Simulation summary

crystal, system, method, remark, titanium 4s content of the orbital containing the added electron in the relaxed negative ion [%], titanium 3d content of the orbital containing the added electron in the relaxed negative ion [%], fraction of the excess-electron orbital not spanned by the occupied free-atom shells at the anion equilibrium geometry [%], √⟨r²⟩ of the excess-electron orbital at the anion's equilibrium structure [Å]
gaseous TiBr, name: titanium monobromide, ωB97M-V//ωB97X-D3(BJ), -, 80, 4, 12, 2.5
gaseous TiCp, name: (cyclopentadienyl)titanium, ωB97M-V//ωB97X-D3(BJ), a ground state's spin is unsure, 77, 4, 18, 2.8
gaseous Ti(NEt2)2, name: bis(diethylamido)titanium, ωB97M-V//ωB97X-D3(BJ), -, 48, 27, 18, 2.8